{"compound": "Ni monomer on bare InP(110)", "method": "rev-vdW-DF2", "remark": "the same calculation in r2SCAN+rVV10 missed its lab check on metal adatoms; the adatom is metastable, as it's lower once it enters or rearranges the surface; it lies within the top layers, so is no ordinary adatom; the program warned about an electronic state", "adsorption energy relative to the free atom (negative = bound) [eV]": -3.911}